ωB97X-D3(BJ) run on gas-phase reaction VCl4 + HCOOH → V(HCOO)Cl3 + HCl finished: distance between the newly bonded V and O atoms in the first product = 1.95 Å, V-O Mayer BO (bond formed, product 1) = 1.20, q_Hirshfeld(V) in product 1 = 0.39 e, newly formed H–Cl bond distance in product 2 = 1.28 Å, BO_Mayer(H–Cl) of the new bond in product 2 = 0.99